Computed values

PtS2 [P-3m1], sheet, 2 layers / LDA / electron affinity: 5.03 eV
rutile germanium oxide(001) surface, d_slab = 5.8 Å / GGA-PBE / electron affinity: 5.80 eV